Simulation summary

1. fergusonite yttrium orthoniobate: GGA-PBEsol (remark: without LO-TO splitting) highest optical phonon frequency at Γ 801 cm-1; vs experiment: highest zone-centre phonon 832 cm⁻¹ (M fergusonite (monoclinic), Raman-active modes only, Raman spectroscopy)
2. SiSn in P63mc: PET-OMAD-S (machine-learned potential) (remark: without LO-TO splitting) highest optical phonon frequency at Γ 340 cm-1
3. PtCaN in P4_2/mmc, +1.5% biaxial strain in the (110) plane: GGA-PBEsol (remark: without LO-TO splitting) highest optical phonon frequency at Γ 895 cm-1
4. SnCuNb in P6_3/mmc: GGA-PBEsol (remark: without LO-TO splitting) highest optical phonon frequency at Γ 216 cm-1
5. SnAg7 in Fm-3m: GFN1-xTB (tight binding) (remark: without LO-TO splitting) highest optical phonon frequency at Γ 188 cm-1
6. Zn2HgCdS4 in P-42m: r²SCAN (remark: without LO-TO splitting) highest optical phonon frequency at Γ 306 cm-1
7. In3LiBa in I-4m2, on the lattice of BaZnIn3: GGA-PBEsol (remark: without LO-TO splitting) highest optical phonon frequency at Γ 292 cm-1
8. Ga6ZnIn in P4/mmm: PET-OMat-S (machine-learned potential) (remark: without LO-TO splitting) highest optical phonon frequency at Γ 137 cm-1
9. SeO3 (selenium(VI) oxide) in P6_322: GGA-PBEsol (remark: without LO-TO splitting) highest optical phonon frequency at Γ 588 cm-1
10. WTiMoS6 in P3m1: rVV10 (remark: without LO-TO splitting) highest optical phonon frequency at Γ 431 cm-1
11. ZnMgSeS in P1, -1.2% biaxial strain in the (001) plane: r²SCAN (remark: without LO-TO splitting) highest optical phonon frequency at Γ 358 cm-1
12. YRhSi in P4/nmm: SevenNet-0 (machine-learned potential) (remark: without LO-TO splitting) highest optical phonon frequency at Γ 305 cm-1
13. TeSe2 in C2/m, +2% uniaxial strain along [001], other dimensions held: rVV10 (remark: without LO-TO splitting) highest optical phonon frequency at Γ 173 cm-1
14. Mg2HgZnS4 in P-4m2: PET-MAD-S 1.6 (machine-learned potential) (remark: without LO-TO splitting) highest optical phonon frequency at Γ 399 cm-1
15. PbRuTeO6 in P312, +2% biaxial strain in the (0001) plane: HSE (remark: without LO-TO splitting) highest optical phonon frequency at Γ 669 cm-1
16. HgZnS2 in P3m1, on the lattice of ZnHgSe2: r²SCAN (remark: without LO-TO splitting) highest optical phonon frequency at Γ 276 cm-1
17. Fe4Cr in I4/mmm: GGA-PBEsol (remark: without LO-TO splitting) highest optical phonon frequency at Γ 315 cm-1
18. Mg5S3Se2 in Cm, +2.4% biaxial strain in the (001) plane: r²SCAN (remark: without LO-TO splitting) highest optical phonon frequency at Γ 353 cm-1
19. GaInS3 in Cmc2_1: rVV10 (remark: without LO-TO splitting) highest optical phonon frequency at Γ 360 cm-1
20. VNi2Zn in P4/mmm: PET-OMat-S (machine-learned potential) (remark: without LO-TO splitting) highest optical phonon frequency at Γ 289 cm-1
21. MgB2SeS3 in Cm, +1.5% biaxial strain in the (100) plane: r²SCAN (remark: without LO-TO splitting) highest optical phonon frequency at Γ 762 cm-1
22. SbNO in Cc, +0.5% biaxial strain in the (001) plane: BEEF-vdW (remark: without LO-TO splitting) highest optical phonon frequency at Γ 812 cm-1
23. Li2GeSiS4 in Fmm2: PET-OMat-S (machine-learned potential) (remark: without LO-TO splitting) highest optical phonon frequency at Γ 505 cm-1
24. AgCu3SnMg in R3m: GGA-PBEsol (remark: without LO-TO splitting) highest optical phonon frequency at Γ 298 cm-1